DFT results

Task: estimate the DFT-r2SCAN result for copper(II) tantalate (CuTa2O6) (Imm2).
Answer: maximum local spin moment 0.665 μB

Task: estimate the DFT-PBEsol result for Sb substituting for Mn in MnCo2Ge (Fm-3m) (1 out of 8).
Answer: lattice parameter along the a axis 5.706 Å, mean dopant-site bond length (CN = 8) 2.487 Å and relative change in volume per atom 2.856 %

Q: What does DFT-PBEsol give for PbSnSSe (R3m)?
A: The formation energy from the elements is -0.50 eV atom⁻¹.

Q: What does vdW-DF-cx give for Sn substituting for As in chalcopyrite magnesium silicon arsenide (x_Sn = 12.5%)?
A: The total spin magnetic moment of the cell is 0.924 μB and the maximum local spin moment is 0.242 μB.

Task: estimate the rVV10 result for a nanosheet of Pb5S2I6 (C2/m) (3L).
Answer: E_vac − E_CBM 4.20 eV

Task: estimate the DFT-PBEsol result for Zr substituting for V in V (Im-3m) (1 in 32).
Answer: substitution energy 0.90 eV

Q: What does vdW-DF3-opt1 give for a (100) slab of Y2ZrP3 (I4/mmm) (slab thickness = 9.7 Å)?
A: The density of states N(E) averaged over approximately EF ± 0.2 eV is 0.278 states/eV per atom.

Q: What does DFT-r2SCAN give for the (11-20) surface of TmPtP (P-6m2) (4.1 Å film)?
A: The density of states N(E) averaged over approximately EF ± 0.2 eV is 1.061 states/eV per atom, the spin polarisation in the vicinity of the Fermi level is -71.44 % and the maximum local spin moment is 1.545 μB.